Computed values

| formula | symmetry | theory | remark | result |
|---|---|---|---|---|
| Cr2Mg2O7 | C2/m, No. 12 | r²SCAN+U shifted to the HSE06 gap | - | energy at which direct absorption first reaches 10 per micrometre 1.21 eV; photovoltaic efficiency limit of a 0.5 μm film from direct optical transitions 25.0 % |
| Br3Pu | C2/m, No. 12 | hybrid DFT (HSE06) | - | calculated band gap 2.84 eV |
| Cs2Gd2Se3S | P3m1 | r²SCAN+rVV10 | - | volume per atom 31.7 A^3/atom |
| CF2Sm2 | P-3m1, No. 164 | DFT (r2SCAN) | - | average Bader charge of Sm 1.93 e; average Bader charge of C -2.16 e; average Bader charge of F -0.85 e |
| HfI6Ru | P-31m, No. 162 | DFT (r2SCAN) | - | r2SCAN band gap without spin-orbit coupling 1.44 eV |
| Cd2HgSe3 | Cc, No. 9 | r²SCAN with spin–orbit coupling | - | energy separation between the VBM and the split-off band 0.31 eV; spin splitting of the valence band 0.00 meV; spin-splitting parameter α of the valence band 0.09 eV Å; spin-splitting energy ΔE (CB) 0.00 meV; spin-splitting coefficient α for conduction electrons 0.05 eV Å |
| AmI2Se2 | P-1, No. 2 | r²SCAN+rVV10 | - | average Bader volume of Am 20.7 Å^3; average Bader volume of Se 31.3 Å^3; average Bader volume of I 45.6 Å^3 |
| Cs2AgCmBr6 | Fm-3m, No. 225 | r²SCAN+rVV10 | - | occupied Cm 5f band center relative to the VBM -2.34 eV; number of 4p electrons per bromine atom in filled states 5.5; centre of gravity of the occupied Br 4p states with respect to the top of the valence band -2.09 eV |
| AlSnZr4 | I422, No. 97 | DFT (r2SCAN) | - | formation energy from the elements -0.46 eV per atom |
| LuN3Zn3 | P63/mmc, No. 194 | DFT (r2SCAN) | - | formation energy from the elements -0.65 eV per atom |
| Cs2O2ReS2 | C2/c, No. 15 | r²SCAN+rVV10 | - | separation of the two highest valence bands in the VBM spin channel 0.00 eV |
| As3Ni4SbSr2 | P-4m2, No. 115 | DFT (r2SCAN) | - | volume per atom 18.0 A^3/atom |
| Co2ScTa | P4/mmm, No. 123 | DFT (r2SCAN) | metallic, and in good metals electrons carry most of the heat | B/G 1.83; longitudinal speed of sound 5.21 km s⁻¹; transverse wave speed c_T 2.93 km s⁻¹; v_m 3.25 km s⁻¹; Θ_D 392 K; minimum lattice contribution to the thermal conductivity 1.0 W m⁻¹ K⁻¹ |
| Fr2CmO3 | Cmc21, No. 36 | hybrid DFT (HSE06) | - | calculated minimum direct energy gap 0.85 eV |
| Nb2Ru5AlSi2 | P4/mbm | DFT (r2SCAN) | - | closest Ru–Si contact distance 2.30 angstrom; closest Ru–Al contact distance 2.58 angstrom; closest Nb–Si contact distance 2.68 angstrom |
| C9H6Cl2N2S | P21/c, No. 14 | r²SCAN+rVV10 | - | V_zz(S) 17.4 ×10²¹ V/m²; asymmetry parameter η of the S EFG tensor 0.75; absolute value of the nuclear quadrupole coupling constant of sulfur 29.2 MHz; highest S NQR frequency 15.9 MHz |